Calculations on a randomly mixed alloy of Ge0.938Fe0.062Se2 [I-42d] with r2SCAN+rVV10 yield a formation energy of -0.28 eV per atom.
With r2SCAN meta-GGA, we obtain for Sc5Mg4Pd2 [Pbam] a formation energy of -0.39 eV per atom.
Calculations on Y2PtS [Cmcm] with r2SCAN meta-GGA yield a formation energy of -1.80 eV per atom.
Calculations on a random alloy of Cu0.35Ag0.65InTe2 [I-42d] with r2SCAN+rVV10 yield a formation energy of -0.32 eV per atom.
With r2SCAN meta-GGA, we obtain for CaAlO(BO3) [Ccc2] a formation energy of -3.14 eV per atom.
With r2SCAN+rVV10, we obtain for Cd3Se2S [Cc] a formation energy of -0.74 eV per atom.
Calculations on a randomly mixed alloy of Pt0.867Ag0.133S [P4_2/mmc] with r2SCAN meta-GGA yield a formation energy of -0.46 eV per atom.
With r2SCAN+rVV10, we obtain for a randomly mixed alloy of CdSe0.977O0.023 [P6_3mc] a formation energy of -0.73 eV per atom.
Calculations on a randomly mixed alloy of TaFeB [I4/mcm] with r2SCAN meta-GGA yield a formation energy of -0.25 eV per atom.
Calculations on ZrV2O6 [Cm] with r2SCAN+U yield a formation energy of -2.86 eV per atom.
With r2SCAN+U, we obtain for a randomly mixed alloy of YTi0.25V0.75O3 [Pnma] a formation energy of -3.37 eV per atom.
Calculations on CsNa8B21O36 [I-4] with r2SCAN meta-GGA yield a formation energy of -2.55 eV per atom.
With r2SCAN meta-GGA, we obtain for GaAl3N4 [P-43m] a formation energy of -1.37 eV per atom.
With r2SCAN meta-GGA, we obtain for Mn3Nb(PO4)6 [R3] a formation energy of -2.23 eV per atom.
With r2SCAN+rVV10, we obtain for a randomly mixed alloy of GaSb0.244P0.756 [F-43m] a formation energy of -0.40 eV per atom.
Calculations on a randomly mixed alloy of Ge0.733Y0.267Te [Fm-3m] with r2SCAN+rVV10 (remark: The cell didn't keep the structure that is given, since its atoms moved up to 1.3 Å from their sites, so its values are those of a distorted form) yield a formation energy of -0.44 eV per atom.
Calculations on UAsP [P4/nmm] with r2SCAN meta-GGA yield a formation energy of -0.96 eV per atom.
With r2SCAN+rVV10, we obtain for a randomly mixed alloy of Cd0.625Ag0.375S [P6_3mc] a formation energy of -0.39 eV per atom.
With r2SCAN meta-GGA, we obtain for BaTeO4 [P21/c] a formation energy of -1.95 eV per atom.
With r2SCAN+U, we obtain for Mg4W2O9 [C2/c] a formation energy of -2.62 eV per atom.
With r2SCAN+rVV10, we obtain for NiTiTe2 [Pmna] a formation energy of -0.67 eV per atom.
With r2SCAN meta-GGA, we obtain for CaPdF6 [R-3] a formation energy of -2.53 eV per atom.
With r2SCAN meta-GGA, we obtain for olivine-type Mg2SiS4 a formation energy of -1.33 eV per atom.
Calculations on a randomly mixed alloy of BaSi0.375Ge0.625O3 [P2_12_12_1] with r2SCAN meta-GGA yield a formation energy of -2.76 eV per atom.
Calculations on a random alloy of NiW0.125Mo0.875O4 [P2/c] with r2SCAN+U yield a formation energy of -1.77 eV per atom.
Calculations on a randomly mixed alloy of Nb3Si0.5Ga1.5 [P4/mbm] with r2SCAN meta-GGA yield a formation energy of -0.53 eV per atom.
With r2SCAN meta-GGA, we obtain for a randomly mixed alloy of In0.933Bi0.067N [P6_3mc] a formation energy of -0.02 eV per atom.
Calculations on Sn4P3 (tetratin triphosphide) [R-3m] with r2SCAN meta-GGA yield a formation energy of -0.01 eV per atom.
Calculations on TiMoN2 [P4/mmm] with r2SCAN meta-GGA yield a formation energy of -1.05 eV per atom.
Calculations on a random alloy of Al0.75B0.25N [P63mc] with r2SCAN meta-GGA yield a formation energy of -1.36 eV per atom.
With r2SCAN+U, we obtain for a randomly mixed alloy of LaTi0.875Sc0.125O3 [Pnma] a formation energy of -3.62 eV per atom.
With r2SCAN meta-GGA, we obtain for Cu2BeSiS4 [I-42m] a formation energy of -0.70 eV per atom.